Computed values

Pt2Ga2Bi (space group I4/mmm) by DFT-r2SCAN => R(450 nm) 57 %, R(550 nm) 61 %, R(633 nm) 67 %, R(650 nm) 68 %
LaPdGa (space group Pnma) by DFT-r2SCAN => R(450 nm) 48 %, R(550 nm) 51 %, R(633 nm) 53 %, R(650 nm) 54 %
MgRu2Sb (space group Fm-3m) by DFT-r2SCAN => R(450 nm) 49 %, R(550 nm) 46 %, R(633 nm) 42 %, R(650 nm) 41 %
Y4Au5In (space group P4/mmm) by DFT-r2SCAN => R(450 nm) 44 %, R(550 nm) 56 %, R(633 nm) 59 %, R(650 nm) 60 %